Simulation summary

r2SCAN + Boltzmann transport with electron-phonon scattering predicts that Heusler ScNi2Sn (Fm-3m, No. 225) (remark: this method missed its lab check) has a phonon-limited resistivity at 295 K of 43.8 μΩ cm and an electron mean free path at 295 K, as ρλ over the phonon-limited resistivity of 2.96 nm.
PBEsol + Boltzmann transport predicts that LuSi (Cmcm) (remark: the same calculation in r2SCAN missed its lab check) has a phonon-limited resistivity at 295 K (along a) of 48.6 μΩ cm, a phonon-limited resistivity at 295 K (along b) of 29.5 μΩ cm, a phonon-limited resistivity at 295 K (along c) of 9.14 μΩ cm and a phonon-limited resistivity at 295 K (averaged over directions) of 18.3 μΩ cm.